Computed values

Calculations on a •N≡Si2Ga dangling bond with an added F, near the interface of Si₃N₄ on polar-face Al₀.₂₅Ga₀.₇₅N (1.4 Å into amorphous Si₃N₄ from interface 1 (metal-polar Al₀.₂₅Ga₀.₇₅N(0001)/Si₃N₄)) with HISS (remark: one site in one model; a lower structure may be missing; the passivant doesn't stay bonded at the defect; the defect moves or rebonds away from this site; the same calculation in HSE06 missed its lab check) yield a (-1/-2) charge transition level above the VBM of Al₀.₂₅Ga₀.₇₅N of 3.31 eV.